Simulation summary

Compound & Space group & Case & Theory & Remark & Result \\
\hline
In$_3$PO$_4$ & P6$_3$ & - & r²SCAN with HSE06 band edges & - & p-type Fermi-level pinning energy relative to the valence band maximum 0.14 eV \\
BaSr3Ti4O12 & P4/mmm & (100) surface, ending in Ti4O8 over BaSr3O4, from the bulk band edges & DFT-HSE06 & - & CBM depth below vacuum 4.06 eV \\
Ca3Fe3N5 & P-1 & (10-1) surface, ending in Ca over Fe & DFT-r2SCAN & - & unoccupied surface-state position below the conduction band edge 0.62 eV; average surface stress (f$_{xx}$ + f$_{yy}$)/2 (positive in tension) 1.8 N/m \\
Nb$_4$SnBa$_6$O$_{18}$(10$\bar{1}$7) & R$\bar{3}$m & terminated by a half-occupied layer of O, with Sn beneath, from the bulk band edges & DFT-HSE06 & - & E$_{vac}$ − E$_{VBM}$ 6.72 eV \\
ceria (CeO2) & Fm-3m & interstitial Ce & r²SCAN with HSE06 band edges & further charges may be stable & ZPL (h⁺ capture at q = +3) 2.30 eV; lattice relaxation energy for hole capture by the +3 charge state 0.36 eV; emission maximum assuming radiative hole capture by a center of charge +3 1.94 eV; luminescence band width at room temperature for capture of a hole by the defect with charge +3 0.32 eV \\
Ba2PdAl & R3m & - & r²SCAN+rVV10 & - & magnetic moment 0.19 μB per atom \\
AuK$_2$Sb(100) & Cmcm & K-terminated, with AuSb beneath & r²SCAN+rVV10 & - & surface energy σ 0.30 J/m² \\
cotunnite-type barium bromide chloride(100) & - & Cl-terminated, with Br beneath & r²SCAN+rVV10 & - & energy of occupied surface states above the valence band maximum 0.58 eV; average surface stress (f$_{xx}$ + f$_{yy}$)/2 (positive in tension) 0.4 N/m \\
Ca3SeS2 & P-3m1 & interstitial Ca & DFT-HSE06 & further charges may be stable & ε(2+/+) − E$_v$ 2.92 eV; E$_c$ − ε(2+/+) 0.19 eV; ε(+/0) − E$_v$ 3.06 eV; E$_c$ − ε(+/0) 0.05 eV \\
Fe$_6$ScGe$_6$(10$\bar{1}$1) & P6/mmm & terminated by 2 Ge, with 3 Fe beneath & DFT-r2SCAN & - & displacement of surface germanium atoms away from the middle of the slab 0.01 angstrom \\
Fe$_8$Ba$_6$S$_{15}$(101) & I4/m & terminated by a half-occupied layer of S, with Fe beneath & DFT-r2SCAN & - & calculated surface bandgap E$_g$ 0.36 eV \\
strontium hafnate(010) & Pnma & SrO-terminated, with O beneath, from the bulk band edges & DFT-HSE06 & - & E$_{vac}$ − E$_{VBM}$ 5.10 eV \\
FeMoTa$_4$(100) & P4/mmm & terminated by a half-occupied layer of Ta$_2$Mo, with Ta$_2$Fe beneath & DFT-r2SCAN & - & displacement of surface tantalum atoms away from the middle of the slab -0.33 angstrom; displacement of surface molybdenum atoms away from the middle of the slab -0.11 angstrom \\
GaAl7O12 & R-3 & (10-11) surface, ending in 4 O over 4 Al, from the bulk band edges & DFT-r2SCAN & - & E$_{vac}$ − E$_{VBM}$ 7.29 eV \\
NZP-type rubidium zirconium phosphate & - & zirconium self-interstitial (Zr$_\text{i}$) & r²SCAN with HSE06 band edges & further charges may be stable & zero-phonon line energy E$_{ZPL}$ for capture of an electron by the defect with charge +4 3.45 eV; relaxation energy E$_{rel}$ (electron capture, initial charge +4) 1.13 eV; average phonon energy for electron capture in charge state +4 72 meV; lower bound on the HR factor for electron capture at charge +4 15.6; classical barrier height E$_b$ for radiationless electron capture at defect charge +4 1.19 eV; PL peak position for radiative electron capture by the +4 charge state 2.32 eV \\
UNaBr$_4$ & C2/m & - & r²SCAN+rVV10 & - & U local moment 2.74 Bohr magnetons \\